First-principles data

Q: What does PBEsol give for the (11-20) surface plane of WCo [No. 166] (8.0 Å slab)?
A: The surface energy γ is 2.83 J/m^2.

Q: What does r2SCAN+SOC give for the (10-11) surface plane of D019 Ti₃Sn [No. 194] (10.3 Å slab)?
A: The surface energy γ is 1.98 J/m^2.

Task: estimate the HSE06 result for a K substitutional on Ba in ordered Ba₀.₅Sr₀.₅Ge [No. 26] (1 in every 8 substituted).
Answer: average DOS within approximately ±0.4 eV of the Fermi level 0.239 states/eV per atom

Q: What does rMS-RPBEl give for an In substitutional on Cr in A15 trichromium silicide (1 in every 24 substituted) (remark: doubtful: it includes the strain energy of another functional's geometry)?
A: The ΔE_sub is 3.80 eV.